Calculated properties

Si0.375Ge0.625/Si0.0625Ge0.9375 on Si0.0625Ge0.9375(001) was studied in HSE06 with spin–orbit coupling, where its barrier height for electrons going from the first layer to the second layer equals 0.211 eV, its barrier height for holes going from the first layer to the second layer equals -0.187 eV, its calculated energy gap of the first layer equals 0.759 eV and its calculated energy gap of the second layer equals 0.783 eV.

K0.5Ag0.5NbO3/BaTiO3 on AgNbO3(001) was studied in a dielectric-dependent hybrid with spin–orbit coupling (remark: this method failed a lab check: barrier for electrons), where its barrier height for electrons going from the first layer to the second layer equals 0.460 eV.

the interface of Si1−xGex (x = 0.1875) with Si1−xSnx (x = 0.09375) on a (110) Si0.8125Ge0.1875 substrate was studied in HSE06 with spin–orbit coupling, where its barrier height for electrons going from the first layer to the second layer equals -0.151 eV, its barrier height for holes going from the first layer to the second layer equals -0.212 eV and its calculated energy gap of the first layer equals 1.05 eV.

the interface of GaAs1−xSbx (x = 0.5625) with In0.1875Ga0.8125As0.5Sb0.5 on a (001) InP substrate was studied in HSE06 with spin–orbit coupling, where its barrier height for electrons going from the first layer to the second layer equals -0.111 eV, its barrier height for holes going from the first layer to the second layer equals 0.00795 eV, its calculated energy gap of the first layer equals 0.693 eV and its calculated energy gap of the second layer equals 0.589 eV.

Within HSE06 with spin–orbit coupling, the interface of InAs1−xPx (x = 0.4375) with InxGa1−xP (x = 0.6875) on a (001) InP substrate is found to have a barrier height for electrons going from the first layer to the second layer of 0.339 eV, a barrier height for holes going from the first layer to the second layer of 0.223 eV, a calculated energy gap of the first layer of 0.767 eV and a calculated energy gap of the second layer of 1.33 eV.

Within HSE06 with spin–orbit coupling, Zn0.5Cd0.5Se/Hg0.25Zn0.25Cd0.0625Mg0.4375Se on InP(001) is found to have a barrier height for electrons going from the first layer to the second layer of 0.00826 eV, a barrier height for holes going from the first layer to the second layer of 0.120 eV, a calculated energy gap of the first layer of 1.75 eV and a calculated energy gap of the second layer of 1.88 eV.

Within HSE06 with spin–orbit coupling, the interface of InxGa1−xP (x = 0.5) with In0.375Al0.5Ga0.125As0.9375P0.0625 on a (001) GaAs substrate is found to have a barrier height for electrons going from the first layer to the second layer of 0.0260 eV, a barrier height for holes going from the first layer to the second layer of -0.325 eV, a calculated energy gap of the first layer of 1.94 eV and a calculated energy gap of the second layer of 1.64 eV.

the interface of Hg0.5625Zn0.3125Mg0.125Se with CdxMg1−xS (x = 0.625) on a (001) InP substrate was studied in HSE06 with spin–orbit coupling, where its barrier height for electrons going from the first layer to the second layer equals 0.973 eV, its barrier height for holes going from the first layer to the second layer equals 0.988 eV, its calculated energy gap of the first layer equals 0.799 eV and its calculated energy gap of the second layer equals 2.76 eV.

the interface of InxGa1−xP (x = 0.5) with In0.125Al0.5Ga0.375As0.75P0.25 on a (001) GaAs substrate was studied in HSE06 with spin–orbit coupling, where its barrier height for electrons going from the first layer to the second layer equals 0.138 eV, its barrier height for holes going from the first layer to the second layer equals -0.127 eV, its calculated energy gap of the first layer equals 1.94 eV and its calculated energy gap of the second layer equals 1.95 eV.

the interface of Ba0.5Ca0.5Zr0.75Ge0.25O3 with BiAlxSc1−xO3 (x = 0.25) on a (001) AgNbO3 substrate was studied in a dielectric-dependent hybrid with spin–orbit coupling (remark: this method failed a lab check: barrier for electrons), where its barrier height for electrons going from the first layer to the second layer equals -0.835 eV.

Within HSE06 with spin–orbit coupling, the interface of In0.3125Al0.125Ga0.5625As with InxAl1−xAs (x = 0.75) on a (001) In0.25Al0.75As substrate is found to have a barrier height for electrons going from the first layer to the second layer of -0.0622 eV, a barrier height for holes going from the first layer to the second layer of -0.0623 eV, a calculated energy gap of the first layer of 1.02 eV and a calculated energy gap of the second layer of 0.899 eV.

Within HSE06 with spin–orbit coupling, the interface of AlAs1−xPx (x = 0.625) with GaP on a (001) GaAs0.4375P0.5625 substrate is found to have a barrier height for electrons going from the first layer to the second layer of 0.318 eV, a barrier height for holes going from the first layer to the second layer of -0.430 eV, a calculated energy gap of the first layer of 2.07 eV and a calculated energy gap of the second layer of 1.95 eV.